Crystal & Symmetry & Theory & Θ$_{D}$ (elastic) [K] \\
\hline
TlCuAgInCl$_{6}$ & #146 & DFT (PBEsol) & 127.9 \\